Computed values

## orthorhombic RuHfSi2 (space group Immm)
r2SCAN results
reflectivity at 450 nm: 40 %
reflectivity at 550 nm: 43 %
reflectivity at 633 nm: 45 %
reflectivity at 650 nm: 45 %